Neutral Li at an interstitial site in NbP (space group I4₁md) (P-rich environment, 36 atoms per supercell) was studied in PET-MAD-S 1.6 (machine-learned potential), where its defect formation energy equals 0.76 eV.